compound & space group & case & method & theoretical smallest direct gap [eV] & measured \\
\hline
ordered AlP$_{0.75}$As$_{0.25}$ & Pm, #6 & - & HSE06@PBE & 2.142 & - \\
t-HfO$_{2}$ & - & -3% biaxial strain in the (001) plane & HSE06@PBE & 6.570 & unstrained HfO2 (phase not stated): smallest direct gap 5.9 eV \\